1. H_i defect in amorphous In-Zn oxide, cation ratio In:Zn = 1:2, E<sub>F</sub> at the CBM, referenced to ½H<sub>2</sub>: HSE (remark: a learned potential made the glass; the activation energy is too high, to judge by measurements) σ(E<sub>f</sub>,min + E<sub>m</sub>,LR) over samples, q = +1 0.09 eV
2. vacant O site in amorphous In–Ga–Zn oxide (In:Ga:Zn = 5:1:3), E<sub>F</sub> at the CBM, referenced to ½O<sub>2</sub>: HSE (remark: a learned potential made the glass; not checked against measurements) σ(E<sub>f</sub>,min + E<sub>m</sub>,LR) over samples, q = +2 0.28 eV
3. O-vacancy defect in an a-In-Zn-O film composition of In:Zn = 1:5 (atomic), E<sub>F</sub> at the CBM, referenced to ½O<sub>2</sub>: HSE06 (relaxed in HSE06) (remark: a learned potential made the glass; not checked against measurements) σ(E<sub>f</sub>,min + E<sub>m</sub>,LR) over samples, q = +2 0.23 eV
4. interstitial H in amorphous In-Ga-Zn oxide (In:Ga:Zn = 1:3:2), Fermi level at the conduction band minimum, against ½H2: HSE06 (relaxed in HSE06) (remark: a learned potential made the glass; the activation energy is too high, to judge by measurements) σ(E<sub>f</sub>,min + E<sub>m</sub>,LR) over samples, q = +1 0.08 eV